Calculated properties

Task: estimate the r2SCAN+rVV10 result for NbSeCl [P-3m1].
Answer: ρ_calc 5.50 g cm⁻³, energy relative to competing phases 25 meV/atom and atomization energy per atom 4.92 eV atom⁻¹